First-principles data

| Crystal | Symmetry | Theory | Mean altermagnetic splitting in HSE06 [eV] |
|---|---|---|---|
| orthorhombic BaMnS2 | No. 63 | a test of r2SCAN+rVV10's magnetic order (no splitting calculated) | 0.000 |
| CuCl2 | Cc | a study of an altermagnet's splitting in HSE06 (with r2SCAN+rVV10's k-mesh correction) | 0.092 |
| monoclinic Ca3CoRhO6 | No. 15 | a test of r2SCAN+U's magnetic order (no splitting calculated) | 0.000 |
| monoclinic Mn3Fe2O2F8 | No. 4 | a test of r2SCAN+U's magnetic order (no splitting calculated) | 0.000 |